The reaction Hf(NH2)2* + F* + NH3(g) → Hf(NH2)3* + HF(g) at a top Hf atom (originally bonded to already come out onto the surface, 6.3 Å from its site, and has 6 F) on fluorinated m-HfO$_2$($\bar{1}$11) with 18.3 F/nm² (surface: rebuilt, cell area: 1.31 nm²) was studied in RPBE//r2SCAN+rVV10 (remark: not checked against measurements; the surface has many rebuilt forms, and lower ones may exist; the surface is metastable, as it has a lower form), where its ΔE of ligand uptake equals 0.87 eV.
Within PBEsol (partly with r2SCAN force constants) + T-matrix and Boltzmann transport, a substitutional O impurity (O$_{\mathrm{Si}}$) in Si (neutral, off-site O, vacancy–interstitial-like, defect concentration 1×10²⁰ cm⁻³) (remark: the same calculation in r2SCAN missed its lab check; from a small supercell, whose images affect the defect strongly) is found to have a thermal conductivity (lattice part, 200 K) of 54.5 W/m·K, a thermal conductivity (lattice part, 400 K) of 33.6 W/m·K and a thermal conductivity (lattice part, 600 K) of 25.2 W/m·K.
Within r2SCAN, P on the Cu sublattice at the Σ5 (310)[001] symmetric tilt GB of θ-phase CuAl$_2$ (solute at its minimum-energy site, area per solute 0.91 nm²) is found to have a nearest Cu neighbour distance from the P solute of 2.31 Å, a nearest Al neighbour distance from the P solute of 2.35 Å, a P solute charge from Bader analysis of -2.24 e and a Voronoi volume V$_V$ of solute P of 14.2 Å³.
Within PBEsol + harmonic transition-state theory on rescaled r2SCAN geometries and vibrations, interstitial O (O$_{\mathrm{i}}$) diffusion in Ni$_3$Al [Pm$\bar{3}$m, cubic] (in 1 bar H$_2$O + 1 bar H$_2$, dilute limit assumed, compound phases excluded) (remark: not checked against measurements; run without spin, though r2SCAN would give the crystal moments) is found to have a base-10 logarithm of the permeability in atoms per meter per second at 100 °C of -19.5, a base-10 logarithm of the permeability in atoms per meter per second at 400 °C of -1.7 and a base-10 logarithm of the permeability in atoms per meter per second at 800 °C of 6.6.
Within RPBE//r2SCAN+rVV10, the etch step (*Ge)2(*GeH)Ge(OH) + HCl(g) → (*Ge)2(*GeH)GeCl + H2O(g) (HCl replacing OH) on OH/H-terminated Ge(100)-(2×1) (one of each per dimer, all OH on one side of the row) (at the Ge that starts bonded to O at 1.80, Ge at 2.44, Ge at 2.45 and Ge at 2.52 Å, whose 1.80 Å bond breaks, 1.28 nm² cell) (remark: r2SCAN+rVV10 missed its lab check on barriers; a higher saddle may lie on the way; the saddle covers only a later part of the step; the saddle covers only part of the step) is found to have a reverse activation barrier with respect to the adsorbed final state of 0.58 eV.
Within ωB97M-V//ωB97X-D3(BJ), the gas-phase dissociation Ir(OMe)3 → Ir(OMe)2 + OCH3 (remark: not checked against measurements; a ground state's spin is unsure) is found to have a 0 K bond dissociation energy of 2.68 eV.
gaseous MoH6 (name: molybdenum hexahydride) was studied in ωB97M-V//ωB97X-D3(BJ), where its cation energy change on optimisation from the neutral molecule's geometry (cation isomerises) equals -3.30 eV and its E(anion, optimized) − E(anion, neutral geometry) equals -0.60 eV.
Within HISS, V_N near the Si$_3$N$_4$/Al$_{0.25}$Ga$_{0.75}$N interface on the polar faces of Al$_{0.25}$Ga$_{0.75}$N (interface 2: N-polar Al$_{0.25}$Ga$_{0.75}$N(000$\bar{1}$) against Si$_3$N$_4$, site 0.8 Å into Al$_{0.25}$Ga$_{0.75}$N with 3 Ga and 1 Si neighbours) (remark: one site in one model; the same calculation in HSE06 missed its lab check) is found to have an ε(+3/+1) − E$_{VBM}$, Al$_{0.25}$Ga$_{0.75}$N of 1.14 eV, an ε(+1/0) − E$_{VBM}$, Al$_{0.25}$Ga$_{0.75}$N of 3.32 eV and an ε(0/-1) − E$_{VBM}$, Al$_{0.25}$Ga$_{0.75}$N of 3.46 eV.
Within PW6B95-D3(BJ)//ωB97X-D3(BJ), the gas-phase reaction Ru(C2H5)Cp(CO) + SiH3NHSiH3 → RuH(N(SiH3)2)(C2H5)Cp(CO) (second reactant: a molecular model of an imide bridge; surface modeled: silicon nitride) (remark: not checked against measurements) is found to have an enthalpic barrier at 298 K from infinitely separated reactants along the singlet reaction path of 66.6 kJ mol⁻¹.
Within transition-state theory on ωB97M-V//r2SCAN+rVV10, the reaction O-H* + Hf(NEtMe)4 → O-Hf(NEtMe)3* + HNEtMe (Hf(NEtMe)4 = tetrakis(ethylmethylamido)hafnium) at a full inhibitor layer of bis(dimethylamino)dimethylsilane (bound by SiMe2(NMe2)2 + H* → SiC4H12N* + C2H7N; 2.1 per nm²), less one molecule per cell, on a-SiO$_2$ slab with 4.1 surface OH per nm² (in-plane cell area 1.45 nm², pressure of the gas 10 Pa) (remark: not checked against measurements; one patch of a glass that a learned potential made; the reference layer relaxed to a lower form; the slab has a lower form; with estimated vibrations) is found to have an Arrhenius activation energy of the reaction from the adsorbed state at 250 °C of 0.22 eV, a log10 of the rate constant from the adsorbed state in s⁻¹ at 250 °C of 11.1, a base-10 logarithm of the reverse rate coefficient in s⁻¹ at 250 °C of 1.2, a log10 of the desorption rate constant of the gaseous product in s⁻¹ at 250 °C of 12.8 and a log10 of the reaction probability at 250 °C of -0.8.
Os$_2$B$_3$ [P6$_3$/mmc, hexagonal] (r2SCAN-relaxed structure) was studied in HSE06 + Boltzmann transport with a constant mean free path (remark: the same calculation in r2SCAN missed its lab check), where its apparent carrier concentration from the magnitude of the mean Hall coefficient at 295 K equals 2.15 ×10²² cm⁻³ and its Hall mobility at 295 K divided by the mean free path in nm equals 1.83 cm²/Vs.
Within r2SCAN, a W-on-Ga substitution (W$_{\mathrm{Ga}}$) in GaP (N↑ − N↓ equivalent to 2 μB at q = +1 and 1 μB at q = 0) (remark: such barriers missed their lab check, and real ones can be far lower) is found to have a classical barrier for hole capture at charge state 0 (configuration-coordinate diagram) of 1.83 eV and a Marcus barrier height for hole trapping at the defect with charge 0 of 1.67 eV.